{"formula": "anticotunnite lithium sulphide", "case": "(100) in-plane biaxial strain of -1.5%, no out-of-plane cell relaxation", "xc": "r2SCAN", "strain energy [meV per atom]": 2.282, "mean in-plane normal stress in the tension-positive convention [GPa]": -1.770}
{"formula": "trigonal ordered Ga0.5Al1.5NP", "sg": "P3m1", "case": "(0001) in-plane biaxial strain of +4.5%, no out-of-plane cell relaxation", "xc": "HSE06", "calculated bandgap [eV]": 0.32}